Ta2O5 (tantala) [I4/m], (110) slab by DFT (r2SCAN) → adsorption energy of whole H2 in r2SCAN -0.10 eV